DFT results

Crystal & Space group & Functional & Result \\
\hline
Th₄P₃N₂ & C2/m, #12 & DFT (r2SCAN) & shortest Th–N bond length 2.27 Å; shortest Th–P bond length 2.86 Å \\
Li2EuSiSe4 & I-42m & DFT (r2SCAN) & electric field gradient Vzz at Li 0.171 ×10²¹ V/m²; asymmetry parameter of the electric field gradient at Li 0.00; unsigned quadrupole coupling constant (QCC) of Li 0.165 MHz; highest-frequency Li NQR line 0.083 MHz; electric field gradient Vzz at Eu -2.89 ×10²¹ V/m²; asymmetry parameter of the electric field gradient at Eu 0.00 \\